Calculated properties

Compound & Symmetry & Functional & Mean atomic volume [Å³/atom] \\
\hline
hexagonal CdKP$_{3}$O$_{9}$ & P-6c2, No. 188 & r²SCAN & 14.5 \\
hexagonal titanium aluminum carbide Ti$_{3}$Al$_{3}$C$_{5}$ & P6$_{3}$/mmc, No. 194 & r²SCAN & 10.6 \\
DyReB4 & Pbam & r²SCAN & 10.3 \\
rhombohedral actinium platinum hydride AcPtH$_{2}$ & R-3m, No. 166 & r²SCAN & 17.2 \\
monoclinic sodium barium aluminum phosphide NaBa$_{2}$AlP$_{3}$ & C2/m, No. 12 & r2SCAN+rVV10 & 26.4 \\
Ti3MoIr2 & Cmmm & r²SCAN & 15.0 \\
rhombohedral NbHTeS & R3m, No. 160 & r2SCAN+rVV10 & 17.5 \\
Cu2AgAu & Fm-3m & r²SCAN & 14.4 \\
triclinic zinc gallium vanadium oxide Zn$_{2}$GaV$_{3}$O$_{11}$ & P-1, No. 2 & r²SCAN & 12.0 \\
orthorhombic AcI$_{2}$Br & Cmcm, No. 63 & r2SCAN+rVV10 & 39.4 \\
rhombohedral Hf-Co-Ir compound Hf$_{4}$Co$_{3}$Ir & R-3m, No. 166 & r²SCAN & 16.4 \\
tetragonal barium strontium bismuth nitride Ba$_{2}$SrBiN & P4/mmm, No. 123 & r2SCAN+rVV10 & 31.8 \\